Within r2SCAN meta-GGA, Sc₂CuAgS₄ [I4̄2m, No. 121] is found to have a me* of 1.51 m_e.
MgPt2Al [P4/mmm] was studied in MACE-MPA-0 (machine-learned potential), where its isotropic shear modulus μ (Hill approximation) equals 63.20 GPa, its VRH-averaged elastic modulus E equals 164.6 GPa, its elastic stiffness constant C11 equals 217.8 GPa, its elastic stiffness constant C12 equals 93.57 GPa, its elastic stiffness constant C13 equals 107.9 GPa and its elastic stiffness constant C33 equals 195.7 GPa.
Within MACE-MPA-0 (machine-learned potential), LaAgOSe [P4/nmm] (-1% uniaxial strain along [001]) is found to have an E_strain of 0.351 meV atom⁻¹ and a tension-positive uniaxial stress of -0.564 GPa.
Ir₂Zr₂Ca [I4/mmm, No. 139] was studied in rev-vdW-DF2 (remark: without LO-TO splitting), where its highest Γ-point phonon frequency equals 237 1/cm.
BaMgAu2V2O8 [P-3] (on the lattice of BaMgAg2V2O8) was studied in r2SCAN meta-GGA (remark: without LO-TO splitting), where its highest Γ-point phonon frequency equals 882 1/cm.
Au₂NbCd [P4/mmm, No. 123] was studied in SevenNet-0 (machine-learned potential) (remark: without LO-TO splitting), where its highest Γ-point phonon frequency equals 154 1/cm.
Within HSE06 hybrid DFT, InLa₂CaO [P4/mmm, No. 123] is found to have a density of states within about 0.4 eV of the Fermi energy of 0.415 states/eV per atom.
In6PSb3As2 [C2] was studied in DFT-LDA (remark: doubtful: it includes the strain energy of another functional's geometry), where its energy of mixing ΔE_mix (reference states: In₆PAs₅ and In₆PSb₅, both in space group C222) equals 6.908 meV atom⁻¹.
Within r2SCAN meta-GGA, BiHgKF₆ [P6̄, No. 174] is found to have a calculated bandgap energy of 3.74 eV.
Within r2SCAN meta-GGA, ZrAu₃NaTe₄ [P4̄3m, No. 215] is found to have a calculated minimum direct band gap of 1.111 eV.
Within v2-sregTM, TiZrSi [I4/mmm, No. 139] is found to have a density of states within about 0.2 eV of the Fermi energy of 0.953 states/eV per atom.
Within DFT (PBEsol), Ag₂SeI₄ [I4/m, No. 87] is found to have an elastic stiffness constant C33 of 30.07 GPa, an elastic stiffness constant C44 of 6.29 GPa, a polycrystalline Poisson's ratio ν (Hill average) of 0.241, a longitudinal wave speed cL in a polycrystal of 1.989 km s⁻¹, a polycrystalline transverse sound velocity of 1.161 km s⁻¹ and a θD from the mean sound velocity of 119.2 K.
Within DFT (PBEsol), Ni₂LuLa₂ [Cmmm, No. 65] is found to have an average volume per atom of 23.1 A^3/atom.
Within DFT (PBEsol), PtLa₂Se [R3̄m, No. 166] is found to have an elastic stiffness constant C33 of 121.7 GPa, an elastic stiffness constant C44 of 24.49 GPa, an intraband plasma frequency ωp (isotropic average) of 2.550 eV, an in-plane Drude plasma frequency of 2.867 eV, a ħω_p,c of 1.752 eV and a ρ0λ averaged over transport directions of 32.39 10⁻¹⁶ Ω m².
SnPbSSe [R3m, No. 160] was studied in DFT (PBEsol), where its calculated minimum direct band gap equals 0.221 eV.
Within r2SCAN meta-GGA, γ-WO₃ (-2% uniaxial strain along [100]) is found to have a maximum distance from W to its first-shell neighbors of 2.192 Å and an average transverse strain of 1.077 %.